DFT results

At the DFT-HSE06 level, Zn on Si's site near the interface of amorphous SiO2 on amorphous InGaZnO4 (1.1 Å into the amorphous SiO2 from interface 1, at a site bonded to 4 O) (remark: one site in one model; includes a wider rearrangement of the stack; involves a charge at which the stack's own anions bond to each other; not converged with the cell's size; this method missed its lab check) shows a transition level above valence band of amorphous InGaZnO4 (+1/0) of 0.64 eV, a transition level below conduction band of amorphous InGaZnO4 (+1/0) of 1.99 eV, a transition level above valence band of amorphous SiO2 (+1/0) of 1.09 eV, a transition level below conduction band of amorphous SiO2 (+1/0) of 6.38 eV, a transition level above valence band of amorphous InGaZnO4 (0/-2) of 1.30 eV and a transition level below conduction band of amorphous InGaZnO4 (0/-2) of 1.33 eV.